ωB97M-V/SMD//B3LYP-D4 with no outer waters run on the aqueous conversion of [Ti(NH2OH)(H2O)5]³⁺ (octahedral, doublet, ligand bound by 1 O on N, protonated at amine N) to [Ti(NH2OH)(H2O)6]³⁺ (capped trigonal prismatic, doublet, ligand bound by 1 O on N, protonated at amine N), balanced by liquid water; ligand, in any protonation state: hydroxylamine (remark: not checked against measurements) finished: standard Gibbs energy change at 25 °C = 21.2 kJ/mol
r2SCAN+rVV10 run on hydroxylated α-cristobalite SiO2(101) with 4.9 single silanols per nm², reaction O-H* + BCl3 → O-BCl2* + HCl (first ligand exchange), 1.63 nm² cell (remark: other bonds change too) finished: zero-point correction to the activation barrier (from the adsorbed state) = -0.01 eV
HSE06 run on diamond cubic Si (space group Fd-3m), Sn on Si's site next to interstitial Cl, net spin 0 μB at charge +1 and 1 μB at charge 0 (remark: the pair isn't bound at some charges; depends on the cell's size; such values missed their lab check) finished: relaxation energy (charge +1, from the geometry of charge 0) = 0.09 eV, Huang Rhys factor (charge +1, from the geometry of charge 0) = 3.7, effective phonon energy (charge +1, along the +1/0 configuration coordinate) = 23 meV, effective phonon energy (charge 0, along the +1/0 configuration coordinate) = 11 meV, emission width at 0 K (hole capture at charge 0) = 0.14 eV
r2SCAN on HSE06 geometries run on β-Ga2O3 (space group C2/m), Fe on Ga's site next to Mg on Ga's site, charge +1, spin 3/2, on the Ga site with 6 O at a mean 2.00 Å and the Ga site with 6 O at a mean 2.00 Å, about C1 symmetry, nucleus: O with 1 Fe at 1.91 Å, 2 Ga at 1.91 to 2.07 Å and 1 Mg at 2.20 Å, 1.91 Å from the atom with the most spin (remark: the ground state is unsure; in a test radical the isotropic part was over 25% off the all-electron value) finished: isotropic ¹⁷O hyperfine coupling a = -3.31 MHz, axial ¹⁷O hyperfine coupling b (A∥ = a + 2b) = 3.19 MHz
r2SCAN on HSE06 geometries run on α-Al2O3 (space group R-3c), N on O's site next to interstitial Cu, charge +2, spin 1, about C1 symmetry, nucleus: O with 1 Cu at 1.93 Å and 4 Al at 1.93 to 2.09 Å, 1.93 Å from the atom with the most spin, mean of 2 alike (remark: in a test radical the isotropic part was over 25% off the all-electron value) finished: isotropic ¹⁷O hyperfine coupling a = -25.9 MHz, axial ¹⁷O hyperfine coupling b (A∥ = a + 2b) = -13.4 MHz
r2SCAN+rVV10 run on polar o-HfO2 co-doped on the cation sublattice with La (6.25%) and Nb (6.25%), (001) film at 0% biaxial strain, one quasi-random Hf28La2Nb2O64 cell, lowest unconstrained path found for polarization reversal in 32 formula units (remark: not checked against measurements) finished: switching barrier = 40.1 meV per formula unit
LAK on r2SCAN geometries run on amorphous oxide with a metal composition of In:Ga:Zn = 1:1:4, Zn atom (bonded to 4 O at 1.93 to 2.02 Å), defect-free, quenched sample 6 (remark: such values missed their lab check; a learned potential made the glass) finished: quadrupole coupling C_Q of ⁶⁷Zn = 12.0 MHz
r2SCAN run on amorphous Ga-Zn oxide (Ga:Zn = 5:1), O atom (bonded to 2 Ga and 1 Zn; 2.85 Å from the defect) at an O vacancy holding two H (charge 0; as two H on metals; the missing O was bonded to 3 Ga; nearest metals Ga at 1.7 Å, Ga at 1.9 Å, Ga at 2.0 Å, Ga at 3.2 Å and Zn at 3.2 Å) (remark: not checked against measurements; a learned potential made the glass; includes a lasting rearrangement of the glass; with the core hole its sign may differ) finished: initial-state O 1s binding-energy shift (relative to its element's mean in the defect-free film) = -0.39 eV, initial-state O 1s binding-energy shift (relative to the same atom without the defect) = -0.07 eV